We ran DFT-r2SCAN on LiSrP (space group P4/nmm) and found that its volume is 21.7 Å³/atom.